First-principles data

Si(100)-(2×1), with one NH2 and one H on each dimer, and every NH2 on the same side of the row, reaction N-H* + SiMe3(NMe2) → N-SiMe3* + HNMe2 (SiMe3(NMe2) = (dimethylamino)trimethylsilane), 1.18 nm² cell | rev-vdW-DF2//r2SCAN+rVV10 (remark: r2SCAN+rVV10 missed its lab check on barriers) | transition-state energy relative to the adsorbed state: 1.19 eV | transition-state energy relative to the separated reactants: 0.70 eV